Simulation summary

When a sheet of Hf2S3Se (Pm) (4 layers) is calculated with r2SCAN+D3(BJ), the electron band mass is 0.44 m₀.
When Sr3Cu2Zn2As4 (P-3m1) is calculated with r2SCAN+rVV10+SOC, the density of electronic states g(E) within roughly 0.4 eV on either side of the Fermi level is 0.051 states/eV per atom.